Crystal; Space group; Theory; Remark; net spin moment [μB per atom]
AgHgPb4; I422, #97; DFT-r2SCAN; -; 0.00
Pd8Pt11Zn5; P4/mmm, #123; DFT-PBEsol; -; 0.00
Ba2BiBr2Sb; P-4m2, #115; r2SCAN+rVV10; -; 0.00
perovskite sodium magnesium trifluoride; Pnma, #62; r2SCAN+rVV10; -; 0.00
Hg3Rb2Se4; P-1, #2; r2SCAN+rVV10; -; 0.00
LaTcN3; Pm-3m; r2SCAN+rVV10; the magnetic order is undecided; 0.00
ReTc3Y2; P6_3/mmc, #194; DFT-PBEsol; -; 0.00
Al4Si2Sr3; P-3m1, #164; DFT-r2SCAN; -; 0.00
BiPd; Cm, #8; DFT-r2SCAN; -; 0.00
ClNSi; Pmmn, #59; r2SCAN+D4; -; 0.00
Li3LuF6; C2/m; r2SCAN+rVV10; -; 0.00
LiThPt; P-62m; DFT-r2SCAN; -; 0.00
orthorhombic zinc germanium dinitride; Pna2_1, #33; r2SCAN+rVV10; -; 0.00
NaSr4B3N6; Im-3m; DFT-r2SCAN; -; 0.00
La6O12W; R-3, #148; DFT-r2SCAN; -; 0.00
Ca2LiLuSe4; Cmmm, #65; r2SCAN+rVV10; -; 0.00
H4InK; I4_1/a, #88; r2SCAN+rVV10; -; 0.00
Rh2Si2Th; I4/mmm, #139; rev-vdW-DF2; -; 0.00
K3BaMgSi; P-3m1; DFT-r2SCAN; the magnetic order is undecided; 0.01
Al2BaPt2; I4/mmm, #139; DFT-PBEsol; -; 0.00
KBr3 (potassium tribromide); Pa-3, #205; r2SCAN+rVV10; -; 0.00
CaNiO4Sm; I4mm, #107; DFT-r2SCAN; "4f moments left out; the magnetic order is undecided"; 0.14
Be3CuLiMg; R-3m, #166; DFT-r2SCAN; -; 0.00
Br2ClI; P2_1/m, #11; r2SCAN+rVV10; -; 0.00